Simulation summary

## tetragonal SrRbH2F (space group P4/mmm)
r2SCAN results
ab-plane hole mass: 1.0 m0
c-axis hole effective mass: 4.6 m0

## triclinic C$_{21}$H$_{13}$NOS$_2$ (space group P$\bar{1}$, No. 2)
r2SCAN+rVV10 results
hole band mass in a direction inclined at 4° to [100]: 3.7 m0
m*$_h$ (17° off [011]): 8.9 m0
m*$_h$ (12° off [01$\bar{1}$]): 31 m0

## tetragonal Tl$_2$CuPdF$_6$ (space group I4/mmm, No. 139)
r2SCAN results
ab-plane hole mass: 4.0 m0
c-axis hole effective mass: 0.78 m0

## triclinic C$_6$N$_3$S$_2$F$_8$ (space group P$\bar{1}$, No. 2)
r2SCAN+rVV10 results
b-axis hole mass m$_h$,b: 2.3 m0
hole band mass in a direction inclined at 2° to [100]: 5.5 m0

## BiCrO4 (space group Cmmm)
r2SCAN+U results
c-axis hole effective mass: 1.7 m0
b-axis hole mass m$_h$,b: 6.0 m0
m*$_h$,a: 6.9 m0

## orthorhombic BaIn$_2$Se$_2$S$_2$ (space group Cccm, No. 66)
r2SCAN+rVV10 results
c-axis hole effective mass: 0.45 m0
m*$_h$,a: 1.6 m0
b-axis hole mass m$_h$,b: 4.5 m0

## rhombohedral PdCrF$_6$ (space group R$\bar{3}$, No. 148)
r2SCAN+U results
ab-plane hole mass: 3.6 m0
c-axis hole effective mass: 3.9 m0

## orthorhombic K$_2$SrTiO$_4$ (space group Pmn2$_1$, No. 31)
r2SCAN results
b-axis hole mass m$_h$,b: 12 m0
m*$_h$,a: 15 m0
c-axis hole effective mass: 35 m0

## Rb4IrO5 (space group I4)
r2SCAN results
ab-plane hole mass: 32 m0
c-axis hole effective mass: 15 m0

## tetragonal Ba$_8$P$_5$I (space group I$\bar{4}$, No. 82)
r2SCAN+rVV10 results
ab-plane hole mass: 1.8 m0
c-axis hole effective mass: 0.62 m0

## monoclinic Mg$_2$CrTaO$_6$ (space group P2$_1$/m, No. 11)
r2SCAN+U results
b-axis hole mass m$_h$,b: 1.5 m0
c-axis hole effective mass: 12 m0

## CmSiBO5 (space group P31)
r2SCAN results
ab-plane hole mass: 11 m0
c-axis hole effective mass: 6.7 m0